Simulation summary

r²SCAN gives NaGe₃P₃ (Pmc2₁, #26) a single-crystal elastic constant C11 of 133 GPa, a single-crystal elastic constant C12 of 9.2 GPa, a single-crystal elastic constant C13 of 18.2 GPa, a single-crystal elastic constant C22 of 44.0 GPa, a single-crystal elastic constant C23 of 18.8 GPa and a single-crystal elastic constant C33 of 51.0 GPa.

r²SCAN gives Pr₂Co₂SiC (Immm, #71) a single-crystal elastic constant C44 of 19.2 GPa, a single-crystal elastic constant C55 of 21.6 GPa and a single-crystal elastic constant C66 of 54.3 GPa.

r²SCAN predicts that Pb₂YSbO₆ (C2/m, #12) has a single-crystal elastic constant C46 of -26.4 GPa.

r²SCAN+rVV10 gives HfTi₂Te₄ (C2/m, #12) a single-crystal elastic constant C11 of 128 GPa, a single-crystal elastic constant C12 of 37.1 GPa, a single-crystal elastic constant C13 of 28.1 GPa, a single-crystal elastic constant C22 of 89.6 GPa, a single-crystal elastic constant C23 of 27.5 GPa and a single-crystal elastic constant C33 of 105 GPa.

r²SCAN+U gives CaTiVO₅ (C2/c, #15) (remark: elastically unstable) a single-crystal elastic constant C11 of 158 GPa, a single-crystal elastic constant C12 of 81.4 GPa, a single-crystal elastic constant C13 of 55.6 GPa, a single-crystal elastic constant C22 of 281 GPa, a single-crystal elastic constant C23 of 85.1 GPa and a single-crystal elastic constant C33 of 232 GPa.

r²SCAN predicts that Pd₅HgSe (P4/mmm, #123) has a single-crystal elastic constant C11 of 190 GPa, a single-crystal elastic constant C12 of 128 GPa, a single-crystal elastic constant C13 of 122 GPa, a single-crystal elastic constant C33 of 190 GPa, a single-crystal elastic constant C44 of 51.6 GPa and a single-crystal elastic constant C66 of 54.0 GPa.

r²SCAN predicts that Ca₂Pt₂Au (C2/c, #15) has a single-crystal elastic constant C44 of 31.9 GPa, a single-crystal elastic constant C55 of 37.6 GPa, a single-crystal elastic constant C66 of 30.0 GPa, a single-crystal elastic constant C15 of -13.5 GPa, a single-crystal elastic constant C25 of 5.1 GPa and a single-crystal elastic constant C35 of -3.7 GPa.

r²SCAN predicts that La₈IrPd₂ (C2/m, #12) has a single-crystal elastic constant C11 of 47.1 GPa, a single-crystal elastic constant C12 of 17.2 GPa, a single-crystal elastic constant C13 of 18.4 GPa, a single-crystal elastic constant C22 of 68.2 GPa, a single-crystal elastic constant C23 of 26.7 GPa and a single-crystal elastic constant C33 of 41.0 GPa.